## amorphous In-Ga-Zn-O (In:Ga:Zn = 2:3:1), O atom (bonded to 1 In and 2 Ga; 3.70 Å from the defect) at interstitial H (charge +1; as a hydroxyl; nearest metals Ga at 2.4 Å, Ga at 2.6 Å, In at 2.7 Å, Ga at 2.8 Å and Ga at 3.0 Å)
HSE06 on r²SCAN geometries results
remark: such values missed their lab check; a learned potential made the glass
quadrupole coupling C_Q of ¹⁷O: 4.58 MHz

## aluminum nitride (AlN), Ru on the Al site (Ru_{Al}), charge -2, spin 3/2, about C3v symmetry, nucleus: Al with 4 N at 1.82 to 1.93 Å, 2.91 Å from the atom with the most spin, mean of 3 alike
DD-PBE0 on HSE06 geometries results
remark: the isotropic part lacks core polarization
isotropic ²⁷Al hyperfine coupling a: 3.02 MHz
axial ²⁷Al hyperfine coupling b (A∥ = a + 2b): 0.66 MHz

## IGZO (InGaZnO₄) in P2/m, vacancy–W complex (Va_{Ga}–W_{In}), with its cations ordered, on the In site with 6 O neighbours at a mean 2.19 Å, net spin 2 μB at charge +2 and 1 μB at charge +1
r2SCAN results
remark: one charge would lose its carrier to a band
mass-weighted displacement ΔQ between the charge states (+2/+1): 2.09 amu^½ Å
largest displacement of an atom between the charge states (+2/+1): 0.17 Å

## amorphous In-Ga-Zn-O (In:Ga:Zn = 3:2:1), O atom (bonded to 1 In and 2 Ga at 1.79 to 2.04 Å), defect-free, quenched sample 7
r2SCAN results
remark: such values missed their lab check; a learned potential made the glass
quadrupole coupling C_Q of ¹⁷O: 6.07 MHz
field-gradient asymmetry η: 0.06

## Ge(111), with one H on each top Ge atom, etch step (*Ge)GeH2Cl + H2O(g) → *GeH + GeH2Cl(OH)(g) (H2O breaking the last Ge-Ge back bond), 1.25 nm² cell
RPBE//r²SCAN+rVV10 results
remark: r2SCAN+rVV10 missed its lab check on barriers
activation barrier (from the adsorbed state): 1.57 eV
transition-state energy (relative to the separated reactants): 1.56 eV
reverse barrier (from the adsorbed products): 1.29 eV

## O-covered 4H-SiC(11-20) (bare starting surface, 29.8 O nm⁻²), 1.07 nm² cell
rev-vdW-DF2//r²SCAN+rVV10 results
remark: a rebuilt layer, which a real surface needn't reach; r2SCAN+rVV10 missed its lab check on level shifts
shift of the vacuum level from the unmodified surface (against the potential deep in the slab): 1.32 eV

## fluorinated rutile SnO2(110), with 9.3 F per nm², ligand transfer F* + TiCl4 → Cl* + TiFCl3, which hands Cl to a top Sn atom (originally bonded to 5 O and 1 F), 1.29 nm² cell
RPBE//r²SCAN+rVV10 results
remark: r2SCAN+rVV10 missed its lab check on barriers; a higher saddle may lie on the way; a more strongly bound state lies off this path; sensitive to the slab's thickness
overall barrier (largest rise from any state to a later one, desorption included): 1.19 eV

## trivalent Si center back-bonded to two Si atoms and one O atom near the Si(001)/HfSiO₄ interface, 0.6 Å into the Si from interface 2, the lower (001) face of Si against HfSiO4, total charge 0, reaction: Si-F + H2O → Si-OH + HF
r2SCAN results
remark: one path at one site in one model; not checked against measurements
forward barrier: 1.95 eV
reverse barrier: 1.03 eV
reaction energy (final less initial state): 0.92 eV

## free-standing α-Al₂O₃(0001) slab (corundum, R-3c) with 7 cation layers, indexed on a 4.8 × 4.8 × 13.0 Å cell, 2×2 cell, bare, doped with 2 N for O and 1 O vacancy per 78 Å² cell, dopants in the outermost cation layer
LDA on r²SCAN+rVV10 geometries results
remark: not checked against measurements
solution energy (taking up NH3 and giving off H2O): 4.115 eV per N
change on doping in the vacuum-level step (face near the dopants minus far face): 0.57 eV

## exchange reaction In(CH₃)₃(g) + SiF₄(g) → In(CH₃)₂F(g) + SiF₃CH₃(g)
r²SCAN-D4//ωB97X-D3(BJ) results
remark: not checked against measurements
activation enthalpy at 298 K (from separated reactants, singlet path): 48.9 kJ/mol

## aqueous-phase [Co(C₃H₄N₂)₂(OH)(H₂O)₃]+, octahedral, quartet, ligand bound by 2 ring N, protonated at ring N ×2; ligand, in any protonation state: pyrazole
ωB97M-V/SMD//B3LYP-D4 with no outer waters results
HOMO energy: -9.222 eV
LUMO energy (may be a diffuse state): 0.557 eV
continuum solvation energy: -263.0 kJ/mol
dipole moment (about the center of mass): 5.80 D

## GaF₃(01-12) surface at its five-coordinated site, top Ga atom (originally bonded to 5 F) carrying 1 CO, 2.01 nm² cell
r²SCAN+rVV10 results
Bader charge of the Ga atom: 2.19 e
total Bader charge of the ligands: 0.12 e
outward displacement of the Ga atom: 0.15 Å
length of the Ga atom's shortest bond to the surface: 1.87 Å
number of the Ga atom's remaining bonds to the surface: 5